Calculated properties

r²SCAN+rVV10 gives the etch step (*O)2(*SiF)SiF + HF(g) → (*O)(*SiF)SiF2 + *OH (HF breaking the Si-O back bond; O inserted in two of its back bonds) on (2×1)-reconstructed Si(100) surface with each dimer atom capped by a single F (cell area 1.18 nm²) (remark: its k-points omit Γ, so the gap may be too wide) a computed energy gap E_g of the thin slab with its surface states prior to the reaction of 1.55 eV and a computed thin-slab energy gap with the products still on the surface, taking surface states into account of 1.61 eV.
HSE06-D3(BJ)//r²SCAN+rVV10 predicts that the etch step (*O)3SiBr + HCl(g) → (*O)3SiCl + HBr(g) (HCl replacing Br) on α-cristobalite SiO2(101) with 4.9 single silanols per nm² (1.63 nm² cell) has a computed energy gap E_g of the thin slab with its surface states prior to the reaction of 7.19 eV, a slab valence band maximum (VBM) including surface states, relative to vacuum, before reaction of -8.63 eV, an energy of the lowest unoccupied state of the initial slab, referenced to vacuum of -1.44 eV, a computed HOMO–LUMO gap of the thin slab at the transition state, including surface states of 5.56 eV, a computed band gap E_g of the thin slab after reaction (surface states included, any gas-phase product removed) of 7.70 eV and a slab HOMO energy vs. vacuum after reaction, with any gas-phase product removed of -9.12 eV.
HSE06-D3(BJ)//r²SCAN+rVV10 predicts that the etch step CF3I(g) → CF2 (on 1 N) + F (on 1 Si) + I (on 1 Si) (CF3I breaking its C-I bond) on adsorbate-free β-Si₃N₄(0001) (cell area 1.50 nm²) (remark: the surface is metastable, as it has a lower form) has a computed energy gap E_g of the thin slab with its surface states prior to the reaction of 3.77 eV, a slab valence band maximum (VBM) including surface states, relative to vacuum, before reaction of -6.76 eV, an energy of the lowest unoccupied state of the initial slab, referenced to vacuum of -2.99 eV, a computed HOMO–LUMO gap of the thin slab at the transition state, including surface states of 1.34 eV and a computed thin-slab energy gap with the products still on the surface, taking surface states into account of 3.22 eV.